Calculated properties

## TiMoN (space group #129), in the HfMoN lattice
optB88-vdW results
DOS near E_F (about ±0.2 eV): 0.641 states/eV per atom

## Si3C (space group #44)
PBEsol results
frequency of the lowest Γ-point optical mode (negative values denote imaginary frequencies): 62.71 cm-1

## V3SnC2 (space group #194)
HSE06 results
frequency of the lowest Γ-point optical mode (negative values denote imaginary frequencies): 47.53 cm-1

## Sc2Se (space group I4/mmm), on the lattice of Sc2Te
r2SCAN results
mean nearest-neighbour distance: 2.936 Å
mean bond length between the Se site and its 9 nearest neighbours: 2.990 Å

## Nb4Si3GeSe4 (space group #121)
r2SCAN+D3(BJ) results
frequency of the lowest Γ-point optical mode (negative values denote imaginary frequencies): 92.65 cm-1

## AlTaO4 (space group #109)
HSE06+BSE results
E_b^exc of the direct-exciton ground state: 0.655 eV
refractive index n at 589 nm with electron-hole interaction: 2.139

## Ca6ZrSe8 (space group Fm-3m), at 4 GPa
r2SCAN results
V/N: 25.3 Å³ per atom

## CsRbK2Br4 (space group #10)
HSE06 results
theoretical lowest direct bandgap: 5.385 eV
orientationally averaged effective hole mass (harmonic average): 1.647 m0
G_H: 6.74 GPa
Hill Young's modulus E_H: 17.18 GPa
isotropic Poisson ratio (VRH): 0.275
polycrystalline longitudinal sound velocity: 2.653 km/s